At the r2SCAN ΔSCF on r2SCAN+rVV10 geometries level, a C atom (in C13H17HfO; bonded to 3 H and C; 3.1 Å above the adsorbate-free surface's top heavy atom) of reacted Hf(MeCp)2Me(OMe) (split into C13H17HfO (on O) and CH3 (on Ru)) on Ru(0001), with a quarter layer of O in hcp hollows (2×2) (coverage 0.57 per nm²) (remark: its lab check passed, but had no case like this; other products may be lower) shows a C 1s core-level binding energy (CLBE, Fermi-level reference, aligned to one measured peak) of 284.99 eV.
At the r2SCAN ΔSCF on r2SCAN+rVV10 geometries level, a C atom (in C9H9O3Ru; bonded to O and Ru) of the adsorbed product of the step Ru(dmbd)(CO)3 → C9H9O3Ru* + H* (Ru(dmbd)(CO)3 dissociates at a C-H bond of one of the diene's methyls; dmbd = 2,3-dimethylbutadiene) on Pt(111)-(2×2) with 0.25 ML of O in fcc sites (surface coverage 0.94 nm⁻²) (remark: its lab check passed, but had no case like this; the program warned about the relaxation's electronic state; the product may have lower forms) shows a C 1s core-level binding energy (CLBE, Fermi-level reference, aligned to one measured peak) of 286.34 eV.
According to HSE06 ΔSCF on r2SCAN+rVV10 geometries, a C atom (bonded to 3 H and Si; one of 3 alike) of intact adsorbed SiMe3(OH) on hydroxylated monoclinic HfO2(-111), with 2.3 terminal OH and 2.3 bridging OH per nm² (coverage 0.76 per nm²) (remark: its lab check passed, but had no case like this) has a C 1s core-level binding energy (CLBE, from the surface's pre-adsorption vacuum level, aligned to one measured peak) of 289.43 eV.
According to HSE06 ΔSCF on r2SCAN+rVV10 geometries, a C atom (bonded to 3 H and Al; C-Al 1.96 Å) of intact adsorbed AlMe2Cl on α-quartz SiO2(10-10) bearing 7.6 vicinal Si-OH per nm² (surface coverage 0.76 nm⁻²) (remark: its lab check passed, but had no case like this) has a C 1s core-level binding energy (CLBE, from the surface's pre-adsorption vacuum level, aligned to one measured peak) of 288.97 eV.
At the PBEsol ΔSCF on r2SCAN+rVV10 geometries level, a C atom (bonded to 2 H, N and C; one of 8 alike) of intact adsorbed Hf(NEt2)4 on Al2O3 (amorphous, 7.2 surface OH per nm²) (surface coverage 0.45 nm⁻²) (remark: its lab check passed, but had no case like this; one small patch, and a learned potential made the glass; the surface is metastable, as it has a lower form; at best metastable, as a reacted form is lower) shows a C 1s core-level binding energy (CLBE, from the surface's pre-adsorption vacuum level, aligned to one measured peak) of 289.82 eV.
According to r2SCAN ΔSCF on r2SCAN+rVV10 geometries, a C atom (bonded to 3 H and N; one of 4 alike) of intact adsorbed Hf(NEtMe)4 on hydroxylated monoclinic ZrO2(-111) surface (4.5 bridging OH/nm²) (surface coverage 0.75 nm⁻²) (remark: its lab check passed, but had no case like this; at best metastable, as a reacted form is lower; a bond of the surface opens) has a C 1s core-level binding energy (CLBE, from the surface's pre-adsorption vacuum level, aligned to one measured peak) of 289.58 eV.
At the HSE06 ΔSCF on r2SCAN+rVV10 geometries level, a C atom (in C2H5Zn; bonded to 2 H, C and Zn) of the adsorbed product of the step ZnEt2 → ZnEt* + Et* on bare rutile-phase TiO2 (110) substrate (surface coverage 0.87 nm⁻²) (remark: its lab check passed, but had no case like this; the product may have lower forms) shows a C 1s core-level binding energy (CLBE, from the surface's pre-adsorption vacuum level, aligned to one measured peak) of 289.43 eV.
At the PBEsol ΔSCF on r2SCAN+rVV10 geometries level, a C atom (bonded to O and Mo; one of 5 alike) of intact adsorbed Mo(CO)6 on bare (010) face of beta-Ga2O3 (surface coverage 0.73 nm⁻²) (remark: its lab check passed, but had no case like this; the surface is metastable, as it has a lower form; less sure, as electrons probably drifted into a level that the hole pulls down) shows a C 1s core-level binding energy (CLBE, from the surface's pre-adsorption vacuum level, aligned to one measured peak) of 293.30 eV.
According to PBEsol ΔSCF on r2SCAN+rVV10 geometries, a C atom (bonded to 3 H and O) of intact adsorbed MeOH on fluorinated w-ZnO(10-10), 11.9 F nm⁻² (surface coverage 0.75 nm⁻²) (remark: its lab check passed, but had no case like this; the surface is metastable, as it has a lower form) has a C 1s core-level binding energy (CLBE, from the surface's pre-adsorption vacuum level, aligned to one measured peak) of 292.34 eV.
According to r2SCAN ΔSCF on r2SCAN+rVV10 geometries, a C atom (bonded to 3 H and Ga; one of 3 alike) of intact adsorbed GaMe3 on AlN(10-10) with one OH on each surface Al atom and one H on each surface N atom (surface coverage 1.08 nm⁻²) (remark: its lab check passed, but had no case like this; the surface is metastable, as it has a lower form) has a C 1s core-level binding energy (CLBE, from the surface's pre-adsorption vacuum level, aligned to one measured peak) of 287.91 eV.
According to r2SCAN ΔSCF on r2SCAN+rVV10 geometries, a C atom (in CH3AlCl; bonded to 3 H and Al) of the adsorbed product of the step O-H* + AlMe2Cl → O-AlMeCl* + CH4 on hydroxylated hexagonal La2O3(0001), with 10.0 OH per nm² (coverage 0.83 per nm²) (remark: its lab check passed, but had no case like this; one of several forms of this termination; the surface is metastable, as it has a lower form; the product may have lower forms; a little less sure, as it converged slowly) has a C 1s core-level binding energy (CLBE, from the surface's pre-adsorption vacuum level, aligned to one measured peak) of 287.54 eV.
According to r2SCAN ΔSCF on r2SCAN+rVV10 geometries, a C atom (in C4O4W; bonded to O and W; one of 2 alike) of the adsorbed product of the step W(CO)5* → W(CO)4* + CO* (earlier: W(CO)6 dissociates at its bond to CO) on bare Cu(111) surface (surface coverage 1.14 nm⁻²) (remark: its lab check passed, but had no case like this; the product may have lower forms) has a C 1s core-level binding energy (CLBE, Fermi-level reference, aligned to one measured peak) of 285.48 eV.